{"formula": "4H-carborundum", "case": "aluminum-on-carbon substitution, Al_C(h) in 4H, charge state +3, 2 unpaired e⁻, off-center, interstitial–vacancy-pair-like, phonon scattering by free carriers omitted, N = 1×10^20 cm^-3, orientationally averaged", "xc": "PBEsol (partly with r²SCAN force constants) + T-matrix and Boltzmann transport", "remark": "the same calculation in r2SCAN missed its lab check on dopants that give free carriers; the defect's scattering is probably a little low; leaves out scattering by the defect's spin or reorientation; from a small supercell, whose images affect the defect strongly", "lattice thermal conductivity at 200 K [W/(m K)]": 186, "lattice thermal conductivity at 400 K [W/(m K)]": 92.9, "lattice thermal conductivity at 600 K [W/(m K)]": 67.2}
{"formula": "ZnInGaO4", "sg": "R3m", "case": "Au on In's site, ordered model, neutral, 1e20 defects/cm³, averaged over directions", "xc": "HSE06 (partly with r²SCAN force constants) + T-matrix and Boltzmann transport", "remark": "the same calculation in r2SCAN missed its lab check; the real, disordered material conducts heat much less well", "lattice thermal conductivity at 200 K [W/(m K)]": 34.0, "lattice thermal conductivity at 400 K [W/(m K)]": 15.3, "lattice thermal conductivity at 600 K [W/(m K)]": 9.91}